{"compound": "4H-elemental silver", "space_group": "#194", "system": "-0.75% [1-100] uniaxial strain", "method": "MACE-MPA-0 (machine-learned potential)", "remark": "without LO-TO splitting", "highest zone-center phonon frequency [cm⁻¹]": 147}
{"compound": "Pb2GeSn", "space_group": "#115", "method": "MACE-MPA-0 (machine-learned potential)", "remark": "without LO-TO splitting", "highest zone-center phonon frequency [cm⁻¹]": 146}